[RPBE] an O vacancy near the interface of HfSiO4 on Si(001), 2.7 Å into the amorphous HfSiO4 from interface 1, the upper (001) face of Si against HfSiO4, total charge 0, reaction: the O vacancy + H2 → 2 H on its cations (remark: one path at one site in one model; not checked against measurements): forward activation energy = 0.74 eV
[RPBE] near-interface O vacancy at Al₂O₃ on cation-terminated In₀.₅Ga₀.₅As(001), 1.0 Å into the amorphous Al2O3 from interface 1, the upper cation-terminated (001) face of In0.5Ga0.5As against Al2O3, total charge 0, reaction: the O vacancy + H2 → 2 H on its cations (remark: one path at one site in one model; not checked against measurements): forward activation energy = 0.34 eV, activation energy for the reverse reaction, Ea,r = 1.44 eV, energy difference between final and initial states, E_f − Ei = -1.10 eV
[HISS] regular O atom near the interface of SiO2 on Si0.75Ge0.25(001) strained to Si, 0.5 Å into the amorphous SiO2 from interface 2, total charge +1, reaction: H in a bond of the channel → H on the interface's O (remark: one path at one site in one model; an end point may not be fully relaxed; more than one step, with one saddle converged; the reactants have a lower arrangement; not checked against measurements): forward activation energy = 1.50 eV
[r²SCAN] a Si dangling bond (backed by three Si) near the interface of SiO2 on Si(001), 0.7 Å into the Si from interface 2, total charge -1, reaction: Si-H + H in a bond of the channel → bare Si + H2 (remark: one path at one site in one model; the bonds that change differ from those named; the same calculation in HSE06 missed its lab check): forward activation energy = 0.77 eV, activation energy for the reverse reaction, Ea,r = 0.95 eV, energy difference between final and initial states, E_f − Ei = -0.18 eV
[r²SCAN] an O vacancy near the interface of SiO2 on Si0.5Ge0.5(001) strained to Si, 2.0 Å into the amorphous SiO2 from interface 1, total charge 0, reaction: Si-Si + HF → Si-F + H-Si (remark: one path at one site in one model; an end point may not be fully relaxed; more than one step, with one saddle converged; not checked against measurements): forward activation energy = 1.06 eV
[RPBE] a C dangling bond (backed by three Si) near the interface of SiO2 on the polar faces of 4H-SiC, 0.8 Å into the 4H-SiC from interface 2, the C face, (000-1), of 4H-SiC against SiO2, total charge 0, reaction: C• + NH3 → C-NH2 + H (remark: one path at one site in one model; not checked against measurements): forward activation energy = 1.72 eV, activation energy for the reverse reaction, Ea,r = 0.67 eV, energy difference between final and initial states, E_f − Ei = 1.05 eV